Simulation summary

DFT (r2SCAN) run on MoNb₃Si₂ in Fmm2, no. 42 finished: volume = 16 Å³/atom
DFT (PBEsol) run on Al₂As₃In₂P in Cmmm, no. 65, pressure: 8 GPa finished: volume = 18 Å³/atom